DFT results

We ran GGA-PBEsol on monoclinic Sb2InSe4Cl in C2/m and found that its formation energy from the elements is -0.4 eV/atom. We ran GGA-PBEsol on monoclinic VTaS4 in P2/c (remark: doubtful: the cells may be in different spin or electronic states, so their differences needn't come from the stated change) and found that its DOS within ~0.4 eV of E_F is 0.618 states/eV per atom. We ran r2SCAN+D3(BJ)-ATM on tetragonal Sr5Pd in P4/mmm and found that its V/N is 43 A^3/atom. We ran LDA on TiOsFeAl in F-43m (+1.2% biaxial strain in the (001) plane) and found that its V/N is 13 A^3/atom. When tetragonal BaTa7O9 in P4/mmm is calculated with r²SCAN, the elastic tensor component C33 is 399.1 GPa, the elastic tensor component C44 is 120.9 GPa, the isotropic Poisson ratio (VRH) is 0.240, the aggregate compressional wave velocity V_P is 6.058 km s⁻¹, the polycrystalline transverse sound velocity is 3.543 km s⁻¹ and the Debye temperature from elastic constants is 499.9 K. When tetragonal U2Cu4Sb5 in I4/mmm is calculated with GGA-PBEsol, the DOS within ~0.4 eV of E_F is 1.233 states/eV per atom, the spin polarization around the Fermi energy is 67.27 % and the largest local spin magnetic moment μ_spin is 1.892 Bohr magnetons. We ran mTASK on monoclinic K6Fe2O5 in Cm (+1.6% uniaxial strain along [001]) and found that its magnetization M is 0.0 μ_B/atom. When tetragonal ordered Ga0.25Sc0.25Al0.5N in I-4m2 is calculated with GGA-PBEsol, the electron effective mass is 0.31 m0.